First-principles data

Crystal, Space group, Case, Theory, Remark, Result
Ni8Nb, I4/mmm, "(100) face, slab thickness = 3.7 Å", optB86b-vdW+SOC, -, workfunction 4.87 eV
SrLaSi3, Cmcm, "(001) surface, 14.1 Å film", r²SCAN, -, "near-Fermi-level density of states (DOS, window half-width ≈ 0.2 eV) 0.523 states/eV per atom"
Pb2Cs2STe2, C2/m, "(010) face, slab thickness = 7.9 Å", HSE, -, CBM depth below vacuum 2.14 eV
SrNiGe2, Cmmm, "(100) surface, 8.3 Å film", HSEsol, doubtful: it includes the strain energy of another functional's geometry, specific surface energy 1.03 J/m²